Crystal & Symmetry & System & Theory & Remark & Energy relative to the R-3c structure [meV/atom] \\
\hline
CuNbO$_{3}$ & R$\bar{3}$ & - & PBE & doubtful: it includes the strain energy of another functional's geometry & 9.65 \\
YTiO$_{3}$ & Pm$\bar{3}$m & - & SevenNet-l3i5 (machine-learned potential) & - & 180.6 \\
LaGaSe$_{3}$ & R3c & - & PET-OMAD-S (machine-learned potential) & doubtful: it relaxed to a cell whose proportions differ from the given one's by over 8% & -32.63 \\
LaAlO$_{3}$ (LAO) & Imma & - & PBE+D3 & - & 0.03 \\
LaAgO$_{3}$ & R$\bar{3}$c & starting from the R3c structure & revPBE & - & 0.00 \\
In$_{2}$O$_{3}$ (indium(III) oxide) & Pnma & - & PBEsol & - & 185.9 \\
LaInO$_{3}$ (lanthanum indate) & Imma & - & optB88-vdW & doubtful: it includes the strain energy of another functional's geometry & -11.82 \\